Simulation summary

LDA gives Sn substituting for Ir in B2 IrAl (space group Pm-3m) (1 in 16) (remark: doubtful: it includes the strain energy of another functional's geometry) a substitution energy of 4.52 eV. PBEsol predicts that SrMg2Rh(11-20) (space group R3m, rhombohedral) (4.6 Å thick layer) has a density of states within about 0.2 eV of the Fermi level of 0.536 states/eV per atom. AM05 gives In2Al2BAs5 (space group R3m) a calculated gap between filled and empty levels of 0.000 eV. vdW-DF3-opt1 predicts that Y5AsSb4(1 1 0) (space group I4/mmm, tetragonal) (12.1 Å thick layer) has a density of states within about 0.2 eV of the Fermi level of 0.124 states/eV per atom. optB86b-vdW gives a neutral Si-on-Bi antisite in a sheet of SiBiTe3 (30-atom cell, from the pure elements) (remark: doubtful: it includes the strain energy of another functional's geometry) a formation energy of 1.34 eV. rev-vdW-DF2 gives a neutral Zn vacancy defect (Vac_Zn) (site 3 of 4) in Zn7SSe6 (space group Imm2, orthorhombic) (cell size N_atoms = 28) (remark: doubtful) a net spin moment of the cell of 0.197 μB and a largest spin moment on one atom of 0.055 μB. PET-MAD-S 1.6 (machine-learned potential) predicts that Pd5Pt3Si (space group Imm2) (remark: doubtful: the cell and its end members may not have kept one structure) has an energy of mixing from Pd8Si and Pt8Si in the I4/mmm structure of -31.98 meV/atom. r2SCAN+SOC gives Zn substituting for Pt (site 1 of 2) in V5RhPt4 (space group P4/mmm) (12.5% Zn) a density of states within about 0.4 eV of the Fermi level of 0.868 states/eV per atom. PET-OMAD-S (machine-learned potential) gives Mg2ScPd2 (space group P-3m1, trigonal) a shear modulus (Hill average) of 29.73 GPa, a Young's modulus (Hill average) of 79.36 GPa, an elastic constant C11 of 122.5 GPa, an elastic constant C12 of 65.78 GPa, an elastic constant C13 of 56.29 GPa and an elastic constant C33 of 118.8 GPa. LDA predicts that a Sb atom occupying a Se lattice site (Sb_Se) in MgZn3Se4 (space group P-43m, cubic) (sublattice concentration 1/16) (remark: doubtful: it includes the strain energy of another functional's geometry) has a substitution energy of 2.76 eV. MS-B86bl gives VGa2Al8(0 0 1) (space group P-1, triclinic) (13.9 Å thick layer) (remark: doubtful: it includes the strain energy of another functional's geometry) a surface energy of 1.03 J/m2. MS1 gives a neutral O vacancy in FrHO (space group Cmc21) (36-atom cell) a calculated widest gap near the Fermi level of 3.620 eV and a calculated gap between filled and empty levels of 3.620 eV. HSE06 predicts that RbKMnF6(1 1 0) (space group F-43m, cubic) (8.8 Å thick layer) has a mean distance to the nearest neighbour of 2.036 Å, a distance between the film's outermost nuclei of 8.305 Å and a shortest distance between two atoms of 1.785 Å. In experiments on Be2C (Fm-3m), the cohesive energy is 5.12 eV per atom (cubic, atomization energy from thermochemical data at 298 K). AFQMC predicts that Be2C (space group Fm-3m, cubic) has a cohesive energy of 5.177 eV/atom. r2SCAN+rVV10 predicts that a Ti atom occupying a Fe lattice site (Ti_Fe) in monoclinic FeAsO4 (sublattice concentration 1/8) (remark: not the ground state) has a net spin moment of the cell of 34 μB and a largest spin moment on one atom of 3.952 μB. rev-vdW-DF2 gives Ir2Ni4In2C (space group P4/mmm, tetragonal) (remark: doubtful: the average over energy may be far from the value at the Fermi level itself, and can even change the other way) a density of states within about 0.4 eV of the Fermi level of 0.532 states/eV per atom. r2SCAN predicts that Mg2Cd3S4Se(11-20) (space group R3m, rhombohedral) (8.2 Å thick layer) has a calculated smallest direct gap of 2.508 eV. HSEsol predicts that a neutral O vacancy defect (Vac_O) (site 2 of 7) in CaCrP2O7 (space group P-1, triclinic) (cell size N_atoms = 44) (remark: not the ground state) has a calculated widest gap near the Fermi level of 3.962 eV, a calculated gap between filled and empty levels of 3.962 eV, a net spin moment of the cell of 16 μB and a largest spin moment on one atom of 3.327 μB. r2SCAN gives a neutral Pb vacancy defect (Vac_Pb) (site 3 of 5) in Pb8Se3Te5 (space group P2/m, monoclinic) (relative to the pure elements, supercell of 32 atoms) a formation energy of 2.29 eV. LDA predicts that a neutral Mg vacancy defect (Vac_Mg) in MgCu4Sn-type MgLaNi4 (cell size N_atoms = 24) has a density of states within about 0.4 eV of the Fermi level of 0.928 states/eV per atom. HSE06 gives YNi4Sb2(0 0 1) (space group P4_2/mnm, tetragonal) (10.0 Å thick layer) a work function of 4.41 eV. r2SCAN predicts that a Ga atom occupying a Si lattice site (Ga_Si) in Zr3C2Si (space group P6_3/mmc, hexagonal) (sublattice concentration 1/8) has a lattice constant a of 3.344 Å, a lattice constant c of 18.91 Å, a mean distance from the doped site to its 6 nearest neighbours of 2.889 Å and a change in volume per atom of 0.340 %. HSE06 gives a neutral Cr vacancy defect (Vac_Cr) in Ti4CrN5 (space group R-3m, rhombohedral) (cell size N_atoms = 40) a net spin moment of the cell of 7.213 μB and a largest spin moment on one atom of 2.369 μB. r2SCAN predicts that Mg2Y3Sc(1 0 1) (space group P4/mmm, tetragonal) (3.5 Å thick layer) has a mean distance to the nearest neighbour of 3.256 Å, a distance between the film's outermost nuclei of 2.716 Å and a shortest distance between two atoms of 3.121 Å.